First-principles data

When cubic FePd7 (space group No. 225) is calculated with SevenNet-0 (machine-learned potential), the longitudinal wave velocity of the polycrystalline aggregate is 4.473 km s⁻¹, the isotropic aggregate VS is 1.942 km s⁻¹ and the Debye temperature derived from elastic moduli is 264.0 K.